Calculated properties

crystal  space group  case  functional  remark  result  measured
InAu2AsS4  P1, No. 1  fixed InAu2AsSe4 cell  r²SCAN  without LO-TO splitting  top optical phonon 356 cm⁻¹  -
Cs2Na2STe  P4mm, No. 99  -  PET-OMat-S (machine-learned potential)  -  energy of formation -1.04 eV per atom  -
ordered Ga0.25Al0.75Sb  Pm, No. 6  -  HSE06@PBE  -  calculated smallest direct gap 1.125 eV  -
InGaPAs  Pmm2, No. 25  -2.4% [001] uniaxial strain  GGA-PBEsol  -  volume 23.8 Å³ per atom  -
intermetallic ZrAu4  I4/m, No. 87  -  PET-OMat-S (machine-learned potential)  -  volume 18.4 Å³ per atom  -
GeTe2 (germanium ditelluride)  P21/c, No. 14  external pressure of 6 GPa  LDA  -  calculated band gap 0.00 eV  GeTe2 (phase not stated): optical gap = 0.7 eV (film, crystallised by annealing at 200 C, 100 nm thick, Tauc plot)
BaPdSnSi2  I4mm  +1.5% shear strain between [001] and [110]  HSE  -  lowest optical phonon at the zone centre (negative if imaginary) 86.77 cm⁻¹  -
intermetallic Mo2RuIr5Al4  I4/mmm, No. 139  under uniaxial strain of +1.6% in the [100] direction, other dimensions fixed  GGA-PBEsol  without LO-TO splitting  top optical phonon 379 cm⁻¹  -
SrNiTeO6  P312, No. 149  -  GGA-PBEsol  doubtful  static permittivity 10.8  -
TiSiC2  R3m  at 3 GPa  r²SCAN  -  lattice constant a 3.167 Å; lattice constant c 15.95 Å; density 3.594 g/cm³; mean distance to the nearest neighbour 1.921 Å; shortest distance from Si to its first shell of neighbours 1.888 Å; longest distance from Si to its first shell of neighbours 1.917 Å  -
Ba2GeO4 (barium orthogermanate)  Fddd, No. 70  -  SCAN+rVV10  -  volume 18.2 Å³ per atom  -
GaAl2P2Sb  I-4m2, No. 119  external pressure of 1 GPa  DD-RSH-CAM  -  calculated band gap 1.58 eV  -